Computed values

Formula	Symmetry	Theory	Lowest zone-center optical phonon frequency (negative if imaginary) [cm⁻¹]
ZrAuAg2	I-4m2	GGA-PBEsol	103.9